| Compound | Symmetry | Method | Calculated DD-RSH-CAM direct–fundamental gap difference E_g,dir − E_g [eV] |
|---|---|---|---|
| Na2ZnSe2 | Ibam | DD-RSH-CAM with spin-orbit coupling | 0.00 |
| zinc-blende aluminum arsenide | - | DD-RSH-CAM with spin-orbit coupling | 0.86 |